Simulation summary

β-Si3N4(0001) with 6.0 OH and 6.0 NH per nm², carrying the product of O-H* + Mo(PhEt)2 → O-Mo(PhEt)(PhEt·H)*, reaction Mo(PhEt)(PhEt·H)* + H2 → Mo(PhEt·H)(H2)* + PhEt (with the co-reactant's H-H bond parted), A = 1.50 nm², P = 10 Pa
functional: transition-state theory on r2SCAN+rVV10
remark: not checked against measurements; a lower path may exist; from a constrained structure, not a true saddle; the adsorbed product is no minimum; the products lie above the transition state; the reference surface relaxed to a lower form; the slab has a lower form; the surface rearranged as it relaxed; with estimated vibrations
base-10 logarithm of the per-site net rate in s⁻¹ at 150 °C, assuming no competing reactions: -9.8
base-10 logarithm of the per-site net rate in s⁻¹ at 250 °C, assuming no competing reactions: -7.4
base-10 logarithm of the per-site net rate in s⁻¹ at 350 °C, assuming no competing reactions: -5.7
base-10 logarithm of the per-site net rate in s⁻¹ at 450 °C, assuming no competing reactions: -4.5

methylated amorphous SiO2 (a model of SiOCH), with 2.8 Si-CH3 and 1.4 OH per nm², reaction C2H3O2* + HCl → AcOH + Cl* at a full inhibitor layer of acetic acid (bound by AcOH + OH* → C2H3O2* + H2O; 0.7 per nm²), 1.45 nm² cell
functional: HSE06-D3(BJ)//r2SCAN+rVV10
remark: r2SCAN+rVV10 missed its lab check on layers' densities and losses; a higher saddle may lie on the way; one patch of a glass that a learned potential made; the saddle covers only part of the step; the slab may have a lower form
barrier height measured from the adsorbed state: 0.67 eV
transition-state energy relative to the separated reactants: 0.29 eV

amorphous HfO2 with 6.7 OH per nm², reaction Hf(NEtMe)4 → HfC12H32N4(H)* (in which the surface's O-H bond parts, with what it took from the surface in brackets; Hf(NEtMe)4 = tetrakis(ethylmethylamido)hafnium) at a full inhibitor layer of ethanol (bound by EtOH + OH* → C2H5O* + H2O; 5.9 per nm²), less one molecule per cell,, 1.19 nm² cell
functional: r2SCAN+rVV10
remark: not checked against measurements; an unconfirmed saddle; crowded by its periodic images; one patch of a glass that a learned potential made
barrier height measured from the adsorbed state: 0.71 eV

Si(110), with one H on each top Si atom, Ge2H6 adsorbed, 1.25 nm² cell
functional: transition-state theory on HSE06-D3(BJ)//r2SCAN+rVV10
remark: not checked against measurements
log10 of the rate constant for non-dissociative desorption in s⁻¹ at 150 °C: 12.2
log10 of the rate constant for non-dissociative desorption in s⁻¹ at 250 °C: 12.8